Computed values

[r2SCAN+D3(BJ)] Al2AsP (P-4m2) (remark: doubtful: it includes the strain energy of another functional's geometry): energy of mixing from AlAs and AlP in the F-43m structure = 6.658 meV/atom
[GGA-PBEsol] ordered Ge0.75Si0.25 (P3m1), (11-20) slab, 5.9 Å film with H-terminated surfaces: ionization potential = 5.0 eV
[GGA-PBEsol] anatase TiO2: lattice constant a = 3.773 Å, lattice constant c = 9.564 Å [expt.: a = 3.793, c = 9.512 Å (anatase)]
[r2SCAN+D3(BJ)-ATM] ordered AuAl1.25Ga0.75 (P-43m): density of states within about 0.4 eV of the Fermi level = 0.274 states/eV per atom